First-principles data

vacancy on an As site with F incorporated, near the interface of Al₂O₃ on GaAs(001) with Ga termination, interface 1 (cation-terminated upper (001) face of GaAs under Al₂O₃), 1.7 Å into GaAs by DFT (r2SCAN) (remark: one site in one model; the defect moves or rebonds away from this site; includes a wider rearrangement of the stack; its depth differs with its charge; not checked against measurements) => energy gained by moving F from an interstitial site 8.4 Å into GaAs to the bound site, E_F at the conduction-band edge of GaAs 1.58 eV